[PBEsol] WMoB (space group Cmcm, No. 63), constrained to the NbWB lattice: density of states within about 0.2 eV of the Fermi energy = 0.441 states/eV per atom, ρ0λ averaged over transport directions = 10.67 10⁻¹⁶ Ω m²